Relaxed structures from a DFT study of Sc on Al's site next to interstitial N in AlN (P63mc)

They can include metastable forms, forms that only their symmetry keeps from distorting, and reference structures, such as a clean host or a free molecule. Many lattices were held, and may come from another functional. Learned potentials proposed many of the starting structures, and made any amorphous part.

A supercell with the defect (35 Al, 37 N and 1 Sc atoms, charge +2, net moment 1 μB), relaxed in r2SCAN:
73
Lattice="-7.7678 -2.6908 -4.9789 7.7678 2.6908 -4.9789 4.6607 -8.0725 4.9789" pbc="T T T"
N 1.558 -1.101 -8.123
N -1.542 -0.892 -8.063
Al -0.013 -1.853 -7.481
N 1.859 0.38 -5.779
N -1.566 -4.489 -5.582
N 1.558 -4.477 -5.577
N 4.679 -4.493 -5.592
N 3.172 -1.894 -5.569
N -3.059 -1.796 -5.596
N 0.007 -1.824 -5.575
N 4.683 0.886 -5.572
Al 1.56 -6.238 -4.98
Al 4.579 -6.247 -5.039
Al 3.142 -3.651 -4.973
Al -3.098 -3.579 -4.977
Al -0.023 -3.635 -4.987
Al -1.526 -0.893 -4.974
Al 4.679 -0.929 -4.981
Al 6.26 1.786 -4.978
Al 1.606 -1.271 -4.86
N -4.646 -6.307 -3.093
N -1.567 -6.273 -3.096
N 1.513 -6.277 -3.093
N 4.484 -6.181 -3.146
N -3.11 -3.582 -3.077
N -0.004 -3.592 -3.097
N 3.078 -3.56 -3.09
N 6.203 -3.609 -3.079
N -1.507 -0.898 -3.088
N 4.67 -0.9 -3.094
N 7.749 -0.936 -3.085
Sc 6.238 -7.162 -3.003
N 1.566 -0.896 -3.048
Al -3.099 -7.152 -2.482
Al 3.051 -7.167 -2.497
Al -0.029 -7.137 -2.49
Al -4.629 -4.538 -2.489
Al -1.555 -4.484 -2.495
Al 1.543 -4.479 -2.496
Al 4.617 -4.441 -2.488
Al 7.794 -4.441 -2.514
Al -3.052 -1.791 -2.509
Al -0.006 -1.819 -2.487
Al 3.144 -1.794 -2.481
Al 6.208 -1.814 -2.497
Al 9.327 -1.781 -2.5
Al 4.697 0.87 -2.488
N 5.984 -6.632 -0.774
N 3.087 -7.163 -0.589
N -0.007 -7.148 -0.619
N -1.551 -4.498 -0.602
N 1.549 -4.471 -0.599
N 7.762 -4.457 -0.6
N 10.838 -4.505 -0.609
N 4.597 -4.39 -0.591
N -0.009 -1.823 -0.61
N 3.127 -1.768 -0.612
N -1.546 -9.867 -0.457
Al 0.108 -8.913 -0.066
Al 1.555 -0.989 -0.058
Al -1.559 -6.28 0
Al 1.513 -6.252 -0.005
Al -0.013 -3.612 0.001
Al 6.182 -3.567 -0.002
Al 3.063 -3.526 0.002
Al 4.377 -6.059 0.119
Al 8.055 -6.109 0.113
N 0.195 -8.86 1.814
N 4.669 -6.283 1.935
N 7.764 -6.284 1.921
N 1.574 -6.247 1.886
Al 3.082 -7.194 2.486
Al 6.214 -7.182 2.534

A supercell with the defect (35 Al, 37 N and 1 Sc atoms, charge +2, net moment 1 μB), relaxed in HSE06:
73
Lattice="-7.7678 -2.6908 -4.9789 7.7678 2.6908 -4.9789 4.6607 -8.0725 4.9789" pbc="T T T"
N 1.559 -1.095 -8.126
N -1.541 -0.892 -8.063
Al -0.009 -1.853 -7.482
N 1.864 0.399 -5.773
N -1.565 -4.491 -5.581
N 1.559 -4.473 -5.579
N 4.678 -4.492 -5.593
N 3.171 -1.89 -5.569
N -3.057 -1.797 -5.594
N 0.011 -1.821 -5.574
N 4.691 0.886 -5.571
Al 1.557 -6.232 -4.983
Al 4.573 -6.245 -5.041
Al -3.095 -3.581 -4.975
Al -0.024 -3.633 -4.989
Al 3.142 -3.648 -4.975
Al -1.524 -0.893 -4.974
Al 4.681 -0.928 -4.982
Al 6.269 1.784 -4.979
Al 1.607 -1.276 -4.854
N 4.484 -6.185 -3.15
N -4.646 -6.306 -3.094
N -1.568 -6.274 -3.097
N 1.511 -6.277 -3.096
N -3.11 -3.582 -3.075
N -0.004 -3.592 -3.099
N 3.077 -3.559 -3.091
N 6.203 -3.611 -3.077
N -1.506 -0.898 -3.088
N 4.672 -0.9 -3.094
N 7.749 -0.936 -3.085
Sc 6.236 -7.162 -3.023
N 1.568 -0.895 -3.045
Al 3.05 -7.165 -2.501
Al -3.1 -7.15 -2.481
Al -0.03 -7.134 -2.487
Al -4.632 -4.536 -2.491
Al -1.554 -4.485 -2.495
Al 1.543 -4.478 -2.498
Al 4.615 -4.446 -2.49
Al 7.795 -4.444 -2.512
Al -3.05 -1.79 -2.509
Al -0.005 -1.82 -2.488
Al 3.146 -1.794 -2.481
Al 6.209 -1.816 -2.497
Al 9.327 -1.78 -2.502
Al 4.701 0.867 -2.484
N 5.941 -6.658 -0.789
N 3.078 -7.164 -0.59
N -0.011 -7.148 -0.618
N -1.55 -4.499 -0.601
N 1.55 -4.472 -0.6
N 7.762 -4.461 -0.598
N 10.834 -4.507 -0.609
N 4.596 -4.393 -0.59
N -0.005 -1.825 -0.613
N 3.13 -1.768 -0.613
N -1.547 -9.867 -0.453
Al 0.112 -8.912 -0.067
Al 1.557 -0.995 -0.058
Al -1.561 -6.281 0.003
Al 1.507 -6.252 -0.005
Al -0.012 -3.613 0.001
Al 6.183 -3.57 -0.003
Al 3.064 -3.524 0
Al 4.354 -6.054 0.129
Al 8.094 -6.093 0.131
N 0.194 -8.863 1.814
N 4.668 -6.282 1.938
N 7.767 -6.284 1.927
N 1.574 -6.247 1.886
Al 3.079 -7.196 2.487
Al 6.214 -7.182 2.536

A supercell with the defect (35 Al, 37 N and 1 Sc atoms, charge +2, net moment 1 μB), relaxed in PBEsol:
73
Lattice="-7.7678 -2.6908 -4.9789 7.7678 2.6908 -4.9789 4.6607 -8.0725 4.9789" pbc="T T T"
N 1.557 -1.097 -8.118
N -1.545 -0.892 -8.061
Al -0.017 -1.851 -7.479
N 1.867 0.374 -5.817
N -1.567 -4.487 -5.581
N 1.558 -4.476 -5.577
N 4.682 -4.494 -5.591
N 3.175 -1.895 -5.568
N -3.058 -1.797 -5.596
N 0.005 -1.821 -5.574
N 4.679 0.883 -5.572
Al 1.559 -6.24 -4.979
Al 4.579 -6.25 -5.039
Al 3.142 -3.653 -4.971
Al -3.097 -3.578 -4.975
Al -0.022 -3.633 -4.987
Al -1.527 -0.894 -4.972
Al 4.678 -0.929 -4.982
Al 6.255 1.785 -4.977
Al 1.608 -1.263 -4.861
N -4.646 -6.306 -3.091
N -1.567 -6.273 -3.097
N 1.514 -6.278 -3.092
N 4.487 -6.184 -3.141
N -3.11 -3.583 -3.075
N -0.003 -3.592 -3.097
N 3.078 -3.561 -3.087
N 6.202 -3.608 -3.078
N -1.508 -0.899 -3.086
N 4.67 -0.899 -3.095
N 7.749 -0.935 -3.083
Sc 6.241 -7.159 -3.011
N 1.566 -0.891 -3.043
Al -3.099 -7.152 -2.483
Al 3.051 -7.17 -2.495
Al -0.03 -7.138 -2.491
Al -4.629 -4.535 -2.486
Al -1.554 -4.485 -2.495
Al 1.545 -4.48 -2.495
Al 4.62 -4.443 -2.485
Al 7.791 -4.442 -2.514
Al -3.054 -1.792 -2.508
Al -0.006 -1.819 -2.487
Al 3.144 -1.793 -2.481
Al 6.207 -1.813 -2.497
Al 9.327 -1.779 -2.499
Al 4.694 0.87 -2.49
N 5.995 -6.622 -0.808
N 3.089 -7.166 -0.587
N -0.007 -7.146 -0.619
N -1.55 -4.498 -0.601
N 1.55 -4.471 -0.598
N 7.758 -4.456 -0.6
N 10.835 -4.507 -0.608
N 4.598 -4.388 -0.59
N -0.012 -1.824 -0.608
N 3.128 -1.766 -0.61
N -1.546 -9.866 -0.449
Al 0.109 -8.913 -0.068
Al 1.553 -0.987 -0.058
Al -1.558 -6.28 0.002
Al 1.516 -6.252 -0.003
Al -0.012 -3.613 0.003
Al 6.182 -3.566 -0.003
Al 3.063 -3.526 0.003
Al 4.389 -6.064 0.118
Al 8.038 -6.117 0.11
N 0.194 -8.861 1.813
N 4.672 -6.286 1.94
N 7.76 -6.286 1.926
N 1.574 -6.246 1.888
Al 3.081 -7.195 2.485
Al 6.214 -7.181 2.544

A supercell with the defect (35 Al, 37 N and 1 Sc atoms, charge +2, net moment 1 μB), relaxed in RPBE:
73
Lattice="-7.7678 -2.6908 -4.9789 7.7678 2.6908 -4.9789 4.6607 -8.0725 4.9789" pbc="T T T"
N 1.557 -1.101 -8.119
N -1.543 -0.892 -8.061
Al -0.017 -1.853 -7.48
N 1.876 0.379 -5.791
N -1.567 -4.487 -5.582
N 1.558 -4.476 -5.578
N 4.682 -4.494 -5.592
N 3.176 -1.897 -5.569
N -3.058 -1.797 -5.597
N 0.005 -1.82 -5.575
N 4.682 0.883 -5.573
Al 4.579 -6.25 -5.042
Al 1.559 -6.239 -4.98
Al 3.142 -3.655 -4.972
Al -3.097 -3.578 -4.975
Al -0.023 -3.634 -4.988
Al -1.527 -0.894 -4.973
Al 4.679 -0.929 -4.983
Al 6.256 1.785 -4.977
Al 1.608 -1.272 -4.858
N -4.646 -6.307 -3.092
N -1.567 -6.273 -3.098
N 1.512 -6.278 -3.093
N 4.483 -6.182 -3.143
N -3.111 -3.582 -3.075
N -0.004 -3.592 -3.097
N 3.076 -3.559 -3.088
N 6.201 -3.609 -3.078
N -1.506 -0.898 -3.087
N 4.67 -0.899 -3.096
N 7.748 -0.937 -3.084
Sc 6.24 -7.159 -3.003
N 1.566 -0.891 -3.043
Al -3.099 -7.153 -2.483
Al 3.049 -7.169 -2.496
Al -0.03 -7.139 -2.492
Al -4.628 -4.537 -2.487
Al -1.554 -4.485 -2.496
Al 1.543 -4.48 -2.496
Al 4.617 -4.442 -2.486
Al 7.793 -4.44 -2.515
Al -3.051 -1.792 -2.509
Al -0.005 -1.819 -2.488
Al 3.144 -1.793 -2.482
Al 6.206 -1.815 -2.498
Al 9.327 -1.779 -2.5
Al 4.695 0.87 -2.491
N 5.996 -6.618 -0.781
N 3.089 -7.167 -0.589
N -0.008 -7.147 -0.62
N -1.55 -4.498 -0.602
N 1.549 -4.471 -0.6
N 7.759 -4.455 -0.602
N 10.835 -4.508 -0.609
N 4.596 -4.386 -0.592
N -0.012 -1.825 -0.608
N 3.128 -1.765 -0.611
N -1.546 -9.867 -0.456
Al 0.109 -8.913 -0.07
Al 1.553 -0.987 -0.06
Al -1.559 -6.28 0.001
Al 1.515 -6.252 -0.005
Al -0.013 -3.613 0.002
Al 6.182 -3.566 -0.004
Al 3.061 -3.524 0.002
Al 4.379 -6.059 0.122
Al 8.044 -6.114 0.11
N 0.198 -8.859 1.813
N 4.672 -6.286 1.941
N 7.76 -6.286 1.925
N 1.576 -6.245 1.886
Al 3.081 -7.195 2.484
Al 6.214 -7.181 2.541
